Calculated properties

* near-interface O vacancy in a-SiO2/β-Ga2O3(010), distance to interface 1 = 5.8 Å, in a-SiO2, Si coordination number 2: TASK (remark: one site in one model; includes a wider rearrangement of the stack; not converged with the cell's size; the same calculation in HSE06 missed its lab check) transition level above valence band of β-Ga2O3 (+2/0) 1.70 eV
* C on O's site with added H near the interface of amorphous Al2O3 on β-Ga2O3(-201), 3.4 Å deep, β-Ga2O3 side of interface 1: DFT (r2SCAN) (remark: one site in one model; a metastable level in HSE06; the same calculation in HSE06 missed its lab check) transition level above valence band of β-Ga2O3 (+2/+1) 1.20 eV, transition level above valence band of β-Ga2O3 (+1/0) 1.84 eV, transition level above valence band of β-Ga2O3 (0/-1) 1.80 eV